Compound  Space group  System  Theory  Remark  Result
WRh3  P63/mmc  -  r²SCAN  not checked against measurements  SF, summed over both spins 30.0 Å⁻²; mean Fermi velocity vF 4.27 ×10⁵ m/s; DOS at EF 0.768 states/(eV atom)
Ta  Im-3m  under equibiaxial tensile strain in the (100) plane, relaxed along the normal  r²SCAN  -  mean in-plane true stress σ∥ (biaxial ε = 15%) 24.7 GPa; mean in-plane true stress σ∥ (biaxial ε = 15.2%) 24.8 GPa; mean in-plane true stress σ∥ (biaxial ε = 15.5%) 24.7 GPa; mean in-plane true stress σ∥ (biaxial ε = 15.8%) 24.2 GPa; mean in-plane true stress σ∥ (biaxial ε = 16%) 22.5 GPa
a-Si3N4 with 4.3 NH2/nm² and 4.3 NH/nm²  -  RuO4 adsorbed on a full inhibitor layer of CF3COOH (bound by CF3COOH + NH2* → C2O2F3* + NH3; 3.4 per nm²), less one molecule per cell,, lateral cell area: 1.16 nm²  transition-state theory on rev-vdW-DF2//r2SCAN+rVV10  not checked against measurements; one patch of a glass that a learned potential made; the slab has a lower form; with estimated vibrations  Arrhenius parameter Ea of molecular desorption at 250 °C 0.35 eV; log10 of the first-order rate constant for molecular desorption in s⁻¹ at 150 °C 11.3; log10 of the first-order rate constant for molecular desorption in s⁻¹ at 250 °C 12.1; log10 of the first-order rate constant for molecular desorption in s⁻¹ at 350 °C 12.6
SiOCH, modeled as methylated amorphous SiO2 with 2.8 Si-CH3 and 1.4 OH per nm²  -  reaction imidazole → N2C3H3* + H* (by N-H scission, opening one of the surface's Si-O bonds), at a gas pressure of 10 Pa, in a 1.45 nm² simulation cell  transition-state theory on optB88-vdW//r2SCAN+rVV10  r2SCAN+rVV10 missed its lab check on sticking probabilities; a lower path may exist; one patch of a glass that a learned potential made; the product can fall back, so it assumes a further step that takes 1 s; the slab may have a lower form; with estimated vibrations  log10(net TOF / s⁻¹) at 150 °C, without competing reactions -23.3; log10(net TOF / s⁻¹) at 250 °C, without competing reactions -21.1; log10(net TOF / s⁻¹) at 350 °C, without competing reactions -19.9; log10(net TOF / s⁻¹) at 450 °C, without competing reactions -19.0
dissociative electron ionisation of an isolated Al(SiH3)Cl2 molecule into Al(SiH3)Cl⁺, atomic chlorine and 2 outgoing electrons  -  -  PBE0-D3(BJ)//ωB97X-D3(BJ)  not checked against measurements  thermochemical threshold at 0 K 11.75 eV
gaseous TiF2(OH)⁻  -  singlet, anion of: difluoro(hydroxo)titanium  ωB97M-V//ωB97X-D3(BJ)  -  singlet–triplet electronic energy gap (ET − ES) 0.15 eV
pristine Pt(111)  -  Mo(CO)6 adsorbed, at a gas pressure of 10 Pa, in a 1.07 nm² simulation cell  transition-state theory on optB88-vdW//r2SCAN+rVV10  not checked against measurements; a lower, reacted state exists; its electronic state is in doubt  common logarithm of the fraction of sites occupied by the intact molecule at equilibrium at 250 °C, disregarding reactions 0.0
interstitial La in amorphous Ta4N5  -  initially placed in the largest voids and relaxed, averaged over sites  r²SCAN  this method missed its lab check; a learned potential made the glass; other atoms move most in some hops; the glass settled further at some sites; single hops understate the barrier to diffusion  single-hop diffusion barrier, easiest hop 2.33 eV; dissolution energy at the saddle point of the lowest-barrier hop, relative to bulk La 1.33 eV